Simulation summary

LaAuSe2 (C2/m), -1% biaxial strain in the (001) plane by rMS-RPBEl -> strain energy 1.041 meV/atom, half-trace of the in-plane stress tensor (compression negative) -0.488 GPa
Sr4GeTeI2 (P2/m), +3% uniaxial strain along [100] by PBEsol+D3(BJ) -> strain energy 3.683 meV/atom, uniaxial tensile stress (negative in compression) 1.222 GPa